DFT results

formula & system & functional & remark & log10 of the equilibrium fractional coverage by the intact molecule, ignoring reactions (250 °C) \\
\hline
amorphous SiO2 with 4.1 OH per nm², carrying the product of O-H* + Ru(dmpd)2 → O-Ru(dmpd)* + Hdmpd & H2 adsorbed, 1.45 nm² cell, gas at 10 Pa & transition-state theory on ωB97M-V//r2SCAN+rVV10 & not checked against measurements; one patch of a glass that a learned potential made; the precursor's own reaction is doubtful; the slab has a lower form & -5.4 \\